alpha-quartz SiO2 (P3221), F on O's site next to interstitial H, net spin 0 μB at charge +2 and 1 μB at charge +1, in a metastable form at charge +1 by DD-r²SCAN (remark: one charge is never the lowest (negative U); the pair isn't bound at some charges; one vibration describes it poorly; such values missed their lab check) => Huang Rhys factor (charge +2, from the geometry of charge +1) 85, effective phonon energy (charge +2, along the +2/+1 configuration coordinate) 34 meV, effective phonon energy (charge +1, along the +2/+1 configuration coordinate) 17 meV, emission width at 0 K (hole capture at charge +1) 0.54 eV